Computed values

PdNiTe (space group Pnma, orthorhombic), (010) surface, 5.6 Å film
functional: DFT (LDA)
density of states N(E) averaged over approximately EF ± 0.2 eV: 0.762 states/eV per atom

LaTaSi3 (space group P63/mmc, hexagonal), (11-20) surface, 12.4 Å film
functional: HSEsol+SOC
density of states N(E) averaged over approximately EF ± 0.2 eV: 0.438 states/eV per atom